Computed values

Q: What does PBEsol on HSE06 geometries give for the B_Si-B_Si complex in zircon-type HfO4Si (charge -1, spin 1/2, about C1 symmetry, nucleus: O with 1 B at 1.50 Å and 2 Hf at 2.08 to 2.22 Å, 2.86 Å from the atom with the most spin) (remark: this charge is never the stable one)?
A: The a_iso(¹⁷O) is -3.43 MHz, the ¹⁷O dipolar hyperfine coupling T (A∥ = a_iso + 2T) is -10.6 MHz, the ¹⁷O quadrupole coupling constant is -3.06 MHz and the site spin magnetisation (Voronoi-cell integration) is 0.067 electrons.

Q: What does DD-PBE0 on HSE06 geometries give for In on Ga's site next to interstitial F in wurtzite GaN in P63mc (charge 0, spin 1/2, about C1 symmetry, nucleus: Ga with 4 N at 1.90 to 1.93 Å, 1.9 Å from the atom with the most spin) (remark: this charge is never the stable one; the sign means little, as η is near 1)?
A: The ⁶⁹Ga nuclear quadrupole coupling eQV_zz/h is 15.0 MHz.

Q: What does HSE06 (partly with r²SCAN force constants) + T-matrix and Boltzmann transport give for Y_In in bixbyite In2O3 (C2-symmetric In site, charge +2, no free-carrier scattering, 1e20 defects/cm³, 300 K, relaxation-time approximation) (remark: the same calculation in r2SCAN missed its lab check on dopants that give free carriers; the defect's scattering is probably a little low)?
A: The frequency below which phonons contribute 50% of κL is 1.4 THz and the MFP at the 50% point of the phonon thermal conductivity accumulation function is 110 nm.

Task: estimate the RPBE//rev-vdW-DF2 result for CH3O* on hfac-precovered Ir(211) (1.6 hfac/nm²) (1.82 nm² cell, hfac: hexafluoroacetylacetonate) (remark: the same calculation in rev-vdW-DF2 missed its lab check on clean surfaces; the clean surface's cell may differ in width).
Answer: change in adsorption energy relative to the clean surface (positive = weaker binding) -0.28 eV

Q: What does r2SCAN give for P on C's site at the C core of the basal 90° Shockley partial in SiC in P63mc (4H polytype, Burgers vector 1/3⟨1-100⟩, line along ⟨11-20⟩, glide plane (0001), core structure: glide set, with the single-period reconstruction, one defect per 12.3 Å of line) (remark: not checked against measurements)?
A: The +1/-1 charge-state transition energy at the dislocation core, referenced to the bulk valence band edge is 1.76 eV.

Q: What does r²SCAN ΔSCF give for an O atom (bonded to 4 Hf at 2.09 to 2.49 Å; 3.9 Å from the defect's centre; 4.2 Å into the amorphous HfO2 from the electrode's outer plane) at interstitial O (1.2 Å outside the electrode's outer plane) in a stack of amorphous HfO2 film with Ti3AlC(001) top and bottom electrodes (remark: atoms' shifts narrowly missed their lab check; one small model of the interface; includes a wider rearrangement of the stack; the stack's own moments are left out; the shift's zero is unsure by a few tenths of an eV)?
A: The O 1s core-level shift relative to the mean binding energy 3 to 5.5 Å from the metal in defect-free amorphous HfO2 is 0.15 eV.

Task: estimate the r2SCAN result for Ar_i in β-F3Y (remark: the guest may have taken a host atom's site; this charge state isn't settled).
Answer: Bader charge of the Ar atom in charge state +1 0.03 e

Task: estimate the r2SCAN result for BAs (F-43m) with Be on 1.56% of the B sites (5.7×10²⁰ cm⁻³) (periodic array of neutral dopants, at the undoped r2SCAN lattice, no spin-orbit coupling) (remark: the same calculation in HSE06 missed its lab check).
Answer: calculated doping-induced change in the separation of the host-like conduction and valence band edges -0.043 eV

Q: What does RPBE//rev-vdW-DF2 give for H2 adsorbed on Si-terminated MnP-type RhSi(011) (axes b < a < c) precovered with 8.8 Cl per nm² (1.58 nm² cell) (remark: the same calculation in rev-vdW-DF2 missed its lab check on clean surfaces)?
A: The ΔE_ads (negative for stable adsorption) is 0.19 eV.

Q: What does RPBE ΔSCF on r²SCAN+rVV10 geometries give for a Cl atom (bonded to Ta, and to Ti of the surface; one of 4 alike) of intact adsorbed TaCl5 on bare TiN(100) (coverage 0.86 per nm²) (remark: not checked against measurements)?
A: The ΔEB(Cl 2p3/2) + Φ(adsorbate-free surface), relative to the average over 5 Cl bonded to Ta in gaseous TaCl5 is -3.95 eV.

Task: estimate the transition-state theory on HSE06-D3(BJ)//r²SCAN+rVV10 result for the reaction O-H* + ZnEt2 → O-ZnEt* + C2H6 (first ligand exchange) on amorphous Al2O3 with 7.2 OH per nm² (1.11 nm² cell) (remark: r2SCAN+rVV10 missed its lab check on barriers; one patch of a glass that a learned potential made).
Answer: log10 of the rate constant in s⁻¹ from the adsorbed state at 100 °C 7.3, log10 of the rate constant in s⁻¹ from the adsorbed state at 200 °C 8.3, log10 of the rate constant in s⁻¹ from the adsorbed state at 300 °C 9.0 and log10 of the rate constant in s⁻¹ from the adsorbed state at 400 °C 9.5

Task: estimate the r²SCAN+rVV10 result for a short-circuited Cr(001)/PbZr0.5Ti0.5O3(001)/Cr(001) capacitor with a tetragonal P4mm film (16 cation planes thick, ending in (Zr,Ti)O2 below and PbO above, ordered alloy, bcc Cr strained to fit the film, abrupt single-domain model, polarized away from the top interface, at the interface that the polarization points toward) (remark: not checked against measurements).
Answer: areal density of O(film)–Cr(electrode) contacts 12.6 per nm², shortest O(film)–Cr(electrode) distance 2.00 Å, mean contact distance between the film's oxygen and the electrode's chromium atoms 2.01 Å, areal density of Ti(film)–Cr(electrode) contacts 15.7 per nm², shortest Ti(film)–Cr(electrode) distance 2.60 Å and mean contact distance between the film's titanium and the electrode's chromium atoms 2.69 Å

Task: estimate the r²SCAN molecular dynamics result for the recoil ejection of HfF from the surface of hydroxylated monoclinic HfO2(-111), with 2.3 terminal OH and 2.3 bridging OH per nm², then modified (OH replaced by F: 4.6 per nm²) (kick along the outward normal to the group HfF as a whole with ligands that it shared with its neighbours, which has 5 Hf-O, 1 Hf-F and 1 F-Hf bonds to the surface and whose Hf lies 1.19 Å below the highest atom, 1.31 nm² cell at 0 K, one trajectory after a recoil of 19.54 eV, the departing fragment being the kicked atoms with any ligands that hung on them, less any that have broken away) (remark: may be off, as the trajectory didn't conserve energy well).
Answer: sphere-projected magnetic moment of the leaving fragment at 147.75 fs 0.00 μ_B, sphere-projected magnetic moment of the leaving fragment at 201.37 fs 0.00 μ_B and sphere-projected magnetic moment of the leaving fragment at 270 fs 0.00 μ_B

Q: What does harmonic transition-state theory on rev-vdW-DF2 give for the dissociation of adsorbed SiH3CH3 into adsorbed CH3 and SiH3 on Si-terminated NbSi2(10-12) with 5.2 preadsorbed I atoms per nm² (1.53 nm² cell) (remark: this method missed its lab check on clean surfaces' barriers; the surface itself rearranges; an adsorbed state may be short-lived; the layer rearranges into a higher form than its reference, and a lower one may exist; a lower path, on which other bonds change too, may exist)?
A: The log10 kf(200 °C) in s⁻¹ is -9.2, the log10 kf(300 °C) in s⁻¹ is -5.9 and the log10 kf(400 °C) in s⁻¹ is -3.6.

Task: estimate the r²SCAN with HSE06 band edges result for Mn_i in hawleyite (CdS) (remark: a lower state may be missing; a further charge may be stable).
Answer: highest stable charge state 2 e and lowest stable charge state 1 e

Q: What does transition-state theory on ωB97M-V//r²SCAN+rVV10 give for the reaction Si2H6(g) + Cl* → SiH3* + SiH3Cl(g) (exchange with a surface group; the two bonds swap partners) at a surface Sn atom next to Ge on Cl-covered Ge(001)-2×1 (2.56 nm² cell) (remark: not checked against measurements)?
A: The log10(rate/s⁻¹) per free site from the gas at 1 Torr, 300 °C is -14.5, the log10(rate/s⁻¹) per free site from the gas at 1 Torr, 400 °C is -12.1, the log10(rate/s⁻¹) per free site from the gas at 1 Torr, 500 °C is -10.3, the log10 of the rate constant in s⁻¹ from the adsorbed state at 300 °C is -6.6, the log10 of the rate constant in s⁻¹ from the adsorbed state at 400 °C is -3.8 and the log10 of the rate constant in s⁻¹ from the adsorbed state at 500 °C is -1.7.